* OH⁻ formation from MgF(OH) by gas-phase DEA with loss of neutral MgF: CCSD(T)//ωB97X-D3(BJ) (remark: not checked against measurements) 0 K thermochemical threshold energy 2.93 eV
* the reaction OH* → H* + O* on Ir(211): optB88-vdW//rev-vdW-DF2 (remark: not checked against measurements) reaction energy for separately adsorbed reactants and products -0.26 eV
* OH-terminated amorphous Ta2O5 (4.7 OH nm⁻²), reaction [C2H5O]* + Ru(tmm)(CO)3 → [C2H5O]Ru(tmm)(CO)2* + CO (Ru(tmm)(CO)3 = tricarbonyl(trimethylenemethane)ruthenium) at a full inhibitor layer of ethanol (bound by EtOH + OH* → C2H5O* + H2O; 4.7 per nm²), in-plane cell area 1.27 nm²: rev-vdW-DF2//r2SCAN+rVV10 (remark: not checked against measurements; one patch of a glass that a learned potential made; the slab has a lower form) net reaction energy with reactants and products at infinite separation 1.77 eV
* β-Si3N4 (P63/m), P on Si's site, charge -1: r2SCAN meta-GGA (remark: such values missed their lab check) initial-state N 1s core-level binding energy shift relative to the pristine crystal for an atom 5.1 Å from the defect center -0.87 eV
* amorphous indium gallium zinc oxide with an atomic ratio of In:Ga:Zn = 5:1:3, Zn atom (bonded to 4 O; 3.25 Å from the defect) at an O vacancy holding two H (charge +2; as one H on metal and a hydroxyl; the missing O was bonded to 2 In and 1 Zn; nearest metals In at 2.0 Å, In at 2.1 Å, Zn at 2.3 Å, In at 3.2 Å and Zn at 3.3 Å): LAK on r2SCAN geometries (remark: such values missed their lab check; a learned potential made the glass) ⁶⁷Zn quadrupole coupling constant (C_Q) -18.1 MHz
* SiH2I2(ads) → SiHI2(ads) + H(ads) on Si-terminated CoSi2(111): harmonic transition-state theory on RPBE//rev-vdW-DF2 (remark: the saddle is mainly another motion than the bond's breaking) 300 °C reverse rate constant per site at unit coverages, log10(k/s⁻¹) 2.4, base-10 logarithm of the reactive sticking coefficient at 300 °C -9.0
* gas-phase dissociative electron attachment e⁻ + Hf(NH2)(NMe2)3 → Hf(NMe2)3 + NH2⁻: PBE0-D3(BJ)//ωB97X-D3(BJ) (remark: not checked against measurements) 0 K thermochemical threshold energy 3.93 eV
* EI fragmentation BH(CO) + e⁻ → [CO]⁺ + BH + 2e⁻ (gas phase): CCSD(T)//ωB97X-D3(BJ) (remark: not checked against measurements) 0 K thermochemical threshold energy 15.59 eV
* 2H-WS2 (P63/mmc), Pb on W's site: r2SCAN+rVV10 QTAIM charge of the Pb atom with the defect in the -1 charge state 1.20 e, QTAIM charge of the Pb atom with the defect in the -2 charge state 1.19 e
* Si2H6 on W(110) precovered with 0.5 ML O in threefold hollow sites, (2×1) cell, intact molecule, surface coverage 0.88 nm^-2: vdW-DF2 (remark: not checked against measurements; at best metastable, as a reacted form is lower in r2SCAN+rVV10) electronic adsorption energy ΔE_ads, exothermic negative -0.37 eV
* Os2Al3-type Ru2Al3(110) under a thin melt-quenched TiN layer, layer of 44 atoms per nm², mean of 2 samples, 155 Å² surface cell: r2SCAN meta-GGA (remark: a learned potential made the layer) average Al-N bonding distance, added atoms to substrate atoms 2.09 Å, average Al-Ti bonding distance, added atoms to substrate atoms 2.94 Å, average Ru-N bonding distance, added atoms to substrate atoms 2.16 Å, average Ru-Ti bonding distance, added atoms to substrate atoms 2.90 Å
* bare monoclinic ZrO2(-111), C atom (bonded to 3 H and Si; one of 2 alike) of intact adsorbed SiMe2(NMe2)2, coverage 0.75 per nm²: r2SCAN on r2SCAN+rVV10 geometries ground-state Bader charge of C -0.78 e, atoms-in-molecules (AIM) charge on C with the core vacancy present and its charge counted -1.42 e, extra electrons in the adsorbate's Bader volumes with the core hole relative to the ground state (overestimate of charge transfer) 0.11, spread of initial-state C 1s binding-energy shifts over like sites (maximum minus minimum) 0.18 eV
* h-BN-like GaN with 16.7% Gd substitution on the cation sublattice, layers constrained to be planar, in-plane lattice fixed to that of wurtzite (0001) at -1% biaxial strain, one Ga40Gd8N48 special quasirandom structure: HSE06 on r2SCAN+rVV10 geometries (remark: this method missed its lab check; 4f levels left out) calculated electronic band gap (counting any defect levels) 2.80 eV
* c-indium(III) oxide, zinc on the indium site, at the 24d position, 6 × O at ⟨d⟩ = 2.19 Å: DD-RSH-CAM r_min(Zn–O), charge state q = +2 1.98 Å, zinc displacement from the lattice site in the +2 charge state 0.47 Å, r_min(Zn–O), charge state q = +1 2.06 Å, zinc displacement from the lattice site in the +1 charge state 0.26 Å, r_min(Zn–O), charge state q = -1 2.10 Å, zinc displacement from the lattice site in the -1 charge state 0.03 Å
* amorphous indium gallium zinc oxide with an atomic ratio of In:Ga:Zn = 3:1:1, Ga atom (neighbours O at 1.85, 1.87, 1.89, 2.05 and 2.06 Å; nearest metal Zn at 2.90 Å), defect-free, melt-quenched sample 3: r2SCAN meta-GGA (remark: not checked against measurements; a learned potential made the glass) initial-state Ga 1s binding energy relative to the average for gallium in the defect-free film 0.07 eV
* one Ta atom on free-standing monolayer GaS with one S vacancy in the upper face, where it lands from below: r2SCAN+rVV10 net atomic charge of Ta from Bader analysis 0.88 e, site-projected moment of Ta (Hirshfeld scheme) 2.97 Bohr magnetons, total spin moment of the cell 5 Bohr magnetons, minimum Ta–S separation 2.50 Å, minimum Ta–Ga separation 2.83 Å
* polar orthorhombic (Pca21) Hf0.5Zr0.5O2 with Mg on 3.12% of the cation sites and compensating vacancies on 1.56% of the O sites, (001) film at -3% biaxial strain, one quasi-random Zr16Hf15MgO63 cell: DFT-LDA (remark: not checked against measurements) unit-cell edge length a 5.032 Å, b-axis lattice constant 4.846 Å, cell length c 5.137 Å
* SiH2F2* → SiHF2* + H* on Mo(110): optB88-vdW//rev-vdW-DF2 (remark: the same calculation in rev-vdW-DF2 missed its lab check; it probably has a faster way to split) ETS − EIS, with the adsorbed reactant as initial state 0.03 eV, apparent activation energy relative to the gas-phase reactant -1.94 eV
* the aqueous reaction Si(OH)(NH2)2(N(SiH3)2) + H3PO4 → Si(OH)(NH2)2(OP(O)(OH)2) + SiH3(NHSiH3), undissociated molecules at 1 mol/L in pure water, no explicit solvent: DLPNO-CCSD(T)/CBS//B3LYP-D4 plus ωB97M-V/SMD solvation (remark: checked against only a few measurements) ΔG_rxn at 25 °C -63.5 kJ mol⁻¹
* adlayer of PtCp on Si-terminated PtSi(011) (axes b < a < c), slab cell with a surface area of 1.58 nm²: RPBE//rev-vdW-DF2 (remark: not checked against measurements; the surface itself rearranges) E_form per adsorbate (mean, 3.8 nm⁻², reference states Pt(s), CH4(g), H2(g)) 6.77 eV, E_form per adsorbate (mean, 4.4 nm⁻², reference states Pt(s), CH4(g), H2(g)) 6.85 eV
* gas-phase dissociative ionization e⁻ + GaMe(NH3) → Ga(NH3)⁺ + CH3 + 2 e⁻: ωB97M-V//ωB97X-D3(BJ) (remark: not checked against measurements) 0 K thermochemical threshold energy 7.57 eV
* gas-phase reaction OCHCHCO → OCCHCO + H: PBE0-D3(BJ) (remark: not checked against measurements) enthalpy of reaction at 298 K 357.8 kJ mol⁻¹, entropy of reaction at 298 K and 1 bar 121 J/(mol K)
* the gas-phase reaction Zr(NMe2)3(OiPr) → Zr(NMe2)3 + OiPr: a collision-limit estimate on CCSD(T)//PBE0-D3(BJ) (remark: not checked against measurements) log10 k∞ (s⁻¹), upper bound, 200 °C -35.9, log10 k∞ (s⁻¹), upper bound, 300 °C -26.3, log10 k∞ (s⁻¹), upper bound, 400 °C -19.5
* a-InGaO (In:Ga = 1:5), O atom (bonded to 1 In and 3 Ga; 2.78 Å from the defect) at an O vacancy (charge 0; the missing O was bonded to 1 In and 2 Ga; nearest metals In at 1.5 Å, Ga at 1.8 Å, Ga at 2.5 Å, Ga at 3.4 Å and Ga at 3.7 Å): r2SCAN meta-GGA (remark: not checked against measurements; a learned potential made the glass; with the core hole its sign may differ) initial-state O 1s binding energy relative to the average for oxygen in the defect-free film -0.37 eV, initial-state O 1s core-level binding energy shift relative to the same atom in the defect-free structure -0.39 eV